DFT results

Formula	Space group	Case	Method	Remark	Result
gas-phase reaction ZrCl4(NMe3) → ZrCl4 + NMe3	-	-	CCSD(T)//PBE0-D3(BJ)	not checked against measurements	bond dissociation enthalpy at 298 K 106.5 kJ/mol
the first intermediate in the aqueous cleavage of the Si-H bond of Si(OH)F2-H by HF2⁻	-	3 further explicit waters, etchant at 1 mol/L, associative path; at this point: adduct	ωB97M-V/SMD//B3LYP-D4	-	Si-H Wiberg bond order (bond to the leaving group) 0.82; intrinsic atomic orbital charge on the central Si 1.77 e; intrinsic atomic orbital charge on the leaving H -0.26 e
VSi2	P6222	interstitial Si, in an open site, not as a dumbbell, lowest such form found	PBEsol + dilute-defect thermodynamics with r2SCAN vibrations	not checked against measurements	log10 of the equilibrium concentration per lattice site at 400 °C (stoichiometric crystal) -32.7; log10 of the equilibrium concentration per lattice site at 400 °C (0.2 at.% excess Si) -26.7; log10 of the equilibrium concentration per lattice site at 400 °C (0.2 at.% excess V) -36.8
neutral Ni atom interacting with a neutral Xe atom in vacuum	-	lowest-energy electronic solution found, head-on encounter, energy as ECM	scalar-relativistic ωB97M-V	not checked against measurements	distance of closest approach (at 1000 eV) 0.633 Å; distance of closest approach (at 3000 eV) 0.4545 Å